DFT results

crystal & symmetry & method & elastic stiffness constant C$_{44}$ [GPa] & Poisson's ratio (Voigt–Reuss–Hill average) & longitudinal acoustic velocity (polycrystalline average) [km s⁻¹] & transverse sound velocity v$_{t}$ of the polycrystalline aggregate [km s⁻¹] & θ$_{D}$ from elastic constants [K] \\
\hline
tetragonal CoSiSr & P4/nmm & MACE-MPA-0 (machine-learned potential) & 20.76 & 0.257 & 4.201 & 2.401 & 281.0 \\
Fe3CoNi2 & P4/mmm & EAM (force field) & 98.54 & 0.344 & 4.944 & 2.409 & 358.5 \\